First-principles data

Within HSE06, Ta2Mo5 in I4/mmm, no. 139 is found to have a density of states within about 0.2 eV of the Fermi energy of 0.417 states/eV per atom.
RuAsP in Pmn21 (+2% biaxial strain in the (001) plane) was studied in r2SCAN, where its V/N equals 16.2 Å³ per atom.
Within r2SCANh, RbLaIn2Cl6 in R3, no. 146 (+0.8% (10-10) biaxial strain) is found to have a theoretical direct band gap of 4.628 eV.
chalcopyrite CdSiP2 was studied in HSE06, where its theoretical E_gap equals 2.03 eV. In the lab, it shows a band gap of 2.2 eV (chalcopyrite, 0 K).
Within r2SCAN, IrRh3 in P-6m2, no. 187 is found to have a density of states within about 0.2 eV of the Fermi energy of 1.479 states/eV per atom, a mean Fermi velocity ⟨vF⟩ of 4.128 10⁵ m/s, a Drude ħω_p (rms average over x, y and z) of 8.218 eV, a free-carrier plasma energy in the ab plane of 7.865 eV, a bare c-axis plasma frequency ωp,c of 8.883 eV and a direction-averaged resistivity scaling figure of merit (ρ0λ) of 3.849 10⁻¹⁶ Ω m².
Within LDA, Pd3Cu in I4/mmm, no. 139 (remark: doubtful: the average over energy may be far from the value at the Fermi level itself, and can even change the other way) is found to have a density of states within about 0.2 eV of the Fermi energy of 1.311 states/eV per atom.
Within PBEsol, PdInSn in Cmmm is found to have a lowest optical-branch frequency at the BZ center (negative for an imaginary mode) of 64.42 cm-1, a λep of 0.500 and a mean free path of electrons at room temperature of 7.180 nm.
Within r2SCAN+D3(BJ), MgV2F6 in C2/m, no. 12 (remark: not the ground state) is found to have a V/N of 12.1 Å³ per atom.